Simulation summary

formula; case; functional; remark; C_Q(¹⁷O) [MHz]
amorphous-phase InGaZnO4; "O atom (bonded to 1 Ga and 2 Zn; 3.34 Å from the defect) at an O vacancy (charge +2; the missing O was bonded to 1 Ga and 2 Zn; nearest metals Zn at 2.3 Å, Zn at 3.0 Å, Ga at 3.4 Å, Zn at 3.5 Å and Ga at 3.6 Å)"; LAK on r2SCAN geometries; "such values missed their lab check; a learned potential made the glass; includes a lasting rearrangement of the glass"; 4.32